formula; symmetry; case; functional; remark; result
S substituting for Ni at the Σ5 (210)[001] symmetric tilt grain boundary in CsCl-type NiAl; -; one solute atom per 0.73 nm²; RPBE; not checked against measurements; Rice-Wang change in work of separation per solute atom, solute left in its as-cleaved position (negative if embrittling) -2.45 eV
the aqueous oxidation of the Si-H bond of Si(OH)F2-H by HO2⁻; -; 3 further explicit waters, etchant at 1 mol/L, multistep oxidation; r2SCAN-D4/SMD//B3LYP-D4; this method missed its lab check; "Δ‡G at 25 °C (greatest increase from the reactants or any preceding local minimum, counting those off the path) 65.9 kJ/mol; log10 of the per-bond transition state theory rate in s⁻¹ at 25 °C in 1 M etchant 1.3"
wurtzite CoO(0001) with 5.7 bridging OH per nm² (a model of cobalt's native oxide); -; "reaction [C4H9S]* + Ru(EtCp)2 → EtCp* + [C4H9S]Ru(EtCp) (Ru(EtCp)2 = bis(ethylcyclopentadienyl)ruthenium) at a full inhibitor layer of butanethiol (bound by BuSH + OH* → C4H9S* + H2O; 5.7 per nm²), 1.40 nm² cell, gas at 10 Pa"; transition-state theory on rev-vdW-DF2//r2SCAN+rVV10; "not checked against measurements; a structure isn't fully relaxed; from a constrained structure, not a true saddle; the final products' energy is unknown; this method nearly closes the oxide's gap; with estimated vibrations"; "log₁₀ of the net reaction rate per surface site (s⁻¹) at 150 °C, side reactions ignored -113.3; log₁₀ of the net reaction rate per surface site (s⁻¹) at 250 °C, side reactions ignored -91.9; log₁₀ of the net reaction rate per surface site (s⁻¹) at 350 °C, side reactions ignored -77.3"
the aqueous cleavage of the Si-Si bond of Si(OSiH3)2(SiH3)-SiH3 (a cluster model of silicon under its native oxide) by HF; -; 3 further explicit waters, etchant at 1 mol/L, associative path; LC-ωPBE-D3(BJ)/SMD//B3LYP-D4; "this method missed its lab check; the change with temperature is unreliable"; log10 of the per-bond transition state theory rate in s⁻¹ at 80 °C in 1 M etchant -2.2
interstitial O in amorphous In-Ga-Zn oxide (In:Ga:Zn = 2:1:1); -; at a site where it rests at charge 0 as a peroxide ion, with O bonded to In at 2.25 Å, In at 2.27 Å, In at 2.28 Å, and O bonded to In at 2.15 Å, In at 2.59 Å; r²SCAN; "a learned potential made the glass; not checked against measurements, and a related check on crystals missed; a single hole may be bound too weakly; one site in one model; a lower form of another sort isn't counted"; effective correlation energy U_eff -0.29 eV
gas-phase reaction BEt3 + HF → BEt2F + C2H6; -; -; CCSD(T)//PBE0-D3(BJ); -; enthalpy of reaction at 298 K -145.6 kJ/mol
CH3C(CH)CHC(CH2)CH2_ads on ruthenium (10-15); -; -; optB88-vdW//rev-vdW-DF2; the same calculation in rev-vdW-DF2 missed its lab check; reaction energy of formation from gaseous CH4 and gaseous H2 4.55 eV
Al-doped monoclinic Hf0.5Zr0.5O2 (P21/c) with Al on 6.25% of cation sites and charge-compensating vacancies on 1.56% of O sites; -; epitaxially strained to the (001) plane of the polar phase at +3% biaxial strain, in its own lowest-energy orientation, single Hf15Zr15Al2O63 SQS; LDA; not checked against measurements; "average clamped static dielectric constant 18.3; ε_r,⊥ (static, clamped), long axis and twofold axis in the film's plane 20.2; average ion-clamped dielectric constant ε_∞ 4.99; ε_min^S (static, smallest principal value) 15.7; middle principal static relative permittivity at fixed strain 18.7; highest principal static k value at fixed strain 20.3"
ZrP2; Pnma; r2SCAN structure, axes b < a < c; r2SCAN + Boltzmann transport with a constant mean free path; not checked against measurements; "transverse orbital magnetoresistance Δρ/ρ at Bλ = 100 T nm (averaged over three axes) 2.5 %; transverse orbital magnetoresistance Δρ/ρ at Bλ = 1000 T nm (averaged over three axes) 86 %; orbital magnetoresistance with field parallel to current (average of three axes, B times mean free path = 100 T nm) 0.85 %; orbital magnetoresistance with field parallel to current (average of three axes, B times mean free path = 1000 T nm) 21 %"
rutile SnO2 STGB with boundary plane (221) and tilt axis [1-10]; -; -; HSE06; "from thin grains and few k-points, so it can be tenths of an eV off; the two grains' band edges are offset, which narrows the gap"; "computed bandgap 2.51 eV; highest occupied level relative to the bulk VBM 0.26 eV; lowest unoccupied level with respect to the bulk conduction band bottom -0.12 eV"
CH3CH2CHC_ads on molybdenum (110); -; -; rev-vdW-DF2; "this method missed its lab check; some starts fell apart, so it may be short-lived"; reaction energy of formation from gaseous CH4 and gaseous H2 2.25 eV
baddeleyite-type hafnium oxide; -; Mn substitutional on Hf, charge 0, spin 3/2, about C1 symmetry, nucleus: Mn with 6 O at 1.84 to 2.16 Å, part of the defect and with the most spin; HSE06; "transition-metal guests' couplings missed their lab check; the orbital term is left out, and may be large"; "isotropic ⁵⁵Mn HFC a_iso -125 MHz; axial hyperfine constant b(⁵⁵Mn) (A∥ = A_iso + 2b) 4.98 MHz"
gaseous ZrF(OH)2; -; name: fluorodihydroxozirconium; ωB97X-D3(BJ); -; "Zr partial atomic charge (Hirshfeld) 0.73 e; F partial atomic charge (Hirshfeld) -0.30 e; net Hirshfeld charge per coordinated OH group -0.21 e; Hirshfeld N_α − N_β for the Zr atom 0.96; Hirshfeld N_α − N_β for the F atom 0.01; integrated spin density per hydroxyl ligand (Hirshfeld partitioning) 0.01"
aqueous conversion of [Y(H2O)8]³⁺ (square antiprismatic, singlet) to [Y(H2O)9]³⁺ (tricapped trigonal prismatic, singlet); -; balanced with H2O(l); ωB97M-V/SMD//B3LYP-D4 with 12 explicit outer waters and a learned potential's vibrations; "not checked against measurements; unsure by about 10 kJ/mol"; Gibbs energy change under standard-state conditions at 25 °C 8.0 kJ/mol
model SiOCH: methylated a-SiO2, 2.8 Si-CH3 nm⁻², 1.4 OH nm⁻²; -; reaction Ru(tmm)(CO)3 → Ru(tmm)(CO)2* + CO (Ru(tmm)(CO)3 = tricarbonyl(trimethylenemethane)ruthenium), cell footprint 1.45 nm²; optB88-vdW//r2SCAN+rVV10; "r2SCAN+rVV10 missed its lab check on barriers; one patch of a glass that a learned potential made; the slab may have a lower form"; "activation energy from the adsorbed state 1.73 eV; TS energy relative to separated reactants 0.95 eV"
low-density non-crystalline InGaZnO4 (mass density 5.53 g/cm³); -; "Ga atom (neighbours O at 1.82, 1.85 and 1.87 Å; nearest metal Zn at 2.88 Å; 1.65 Å from the defect) with the most spin in its sphere at an O vacancy (charge +1; the missing O was bonded to 1 In and 2 Ga; nearest metals Ga at 1.7 Å, In at 2.2 Å, Ga at 2.5 Å, Zn at 3.0 Å and Ga at 3.5 Å)"; LAK on r2SCAN geometries; "a learned potential made the glass; it may ionize in a larger cell; this form is never the stable one in HSE06"; "s-projected atomic spin population (PAW sphere) 0.095 electrons; p spin population ρ_p inside the atom's PAW sphere 0.094 electrons; local d spin magnetization in the PAW sphere 0.008 electrons"